wurtzite AlN (P6_3mc), aluminum vacancy paired with carbon substituting for nitrogen (V_Al–C_N), Q = -1, S = 1/2, point group ~Cs / DD-PBE0 on HSE06 geometries (remark: this charge is never the stable one) / N↑ − N↓ summed over all Al atoms 0.00 electrons / N↑ − N↓ summed over all C atoms -0.03 electrons / N↑ − N↓ summed over all N atoms 1.03 electrons
Ta at the symmetric [1-100] tilt grain boundary with (11-21) boundary plane in hcp Ru, one solute per 0.84 nm² of boundary area / r²SCAN (remark: only its sign was checked against measurements; the host has moments that may be an artifact) / Rice-Wang strengthening energy per solute atom (positive = strengthening, negative = embrittling), solute in its most stable site on either fracture surface -0.15 eV / change in work of separation per unit area (solute at its most stable site on either fracture surface) -0.03 J/m²